- Cs2TeCl4Br2 in I4/mmm, (100) facet, 15.1 Å slab: PBEsol+D3(BJ) electron affinity 3.8 eV
- stannite Cu2ZnGeSe4 in I-42m, In substituting for Cu, 1 in 10: DFT-HSE06 calculated gap between filled and empty levels 0.000 eV
- RbTlC2O6 in R-3, neutral H interstitial, 30-atom cell: DD-PBE0 calculated gap between filled and empty levels 2.403 eV, net spin moment of the cell 1 μB, largest spin moment on one atom 0.434 μB
- Li17CoO18 in Cm, two solute atoms near each other: MACE-MPA-0 (machine-learned potential) (remark: doubtful: the cells may differ in a second way, such as a distortion that only some of them made, so their differences needn't come from the stated change) interaction energy of the pair (negative for attraction) -2.004 eV
- V5Ir in Cmmm: PET-MAD-S 1.6 (machine-learned potential) shear modulus (Hill average) 62.92 GPa, Young's modulus (Hill average) 169.5 GPa, Poisson's ratio (Hill average) 0.347, longitudinal speed of sound in a polycrystal 5.371 km/s, transverse speed of sound in a polycrystal 2.600 km/s, elastic Debye temperature 367.3 K
- chalcopyrite copper gallium sulfide, Ta_Ga, substituted fraction x = 1/8: PET-OMat-S (machine-learned potential) substitution energy 1.5 eV
- iron (Fe) in Fm-3m: DFT (LDA) (remark: doubtful) magnetic moment 0.0 μB/atom [experimental value: Fe (bcc, Im-3m): saturation moment per atom = 2.2 μB (0 K)]
- Au9Ga2Bi in P6/mmm, Si substituting for Ga, 1 in 6: DFT-PBEsol density of states within about 0.4 eV of the Fermi level 0.293 states/eV per atom
- RhPoBr in C2/m, free-standing 2D crystal, 3 layers thick: r2SCAN+rVV10 ionization potential 5.0 eV
- Y2AuCuSi2 in P-6m2, Zn_Cu, substituted fraction x = 1/4: DFT-HSE06 density of states within about 0.4 eV of the Fermi level 0.360 states/eV per atom
- Ca2MgS3 in Immm: optB88-vdW (remark: doubtful) electron effective mass 0.45 m_e
- Hf2As in P-62m, (10-10) facet, 18.7 Å slab: DFT-PBEsol density of states within about 0.2 eV of the Fermi level 0.636 states/eV per atom